DFT results

r2SCAN run on LaNiRu (Imma) finished: ΔE_f = -0.24 eV per atom
r2SCAN run on Sc2Zr3Co2 (C2/m) finished: ΔE_f = -0.14 eV per atom